Task: estimate the HSE06 on r²SCAN geometries result for a Ga atom (bonded to 5 O; to 6 O without the defect; 2.32 Å from the defect) at an O vacancy holding one H (charge +1; as H on metal; the missing O was bonded to 1 In and 3 Ga; nearest metals Ga at 2.0 Å, Ga at 2.3 Å, Ga at 2.4 Å, In at 2.5 Å and Ga at 3.7 Å) in InGaZnO4 in the amorphous state (remark: such values missed their lab check; a learned potential made the glass).
Answer: quadrupole coupling C_Q of ⁷¹Ga 17.0 MHz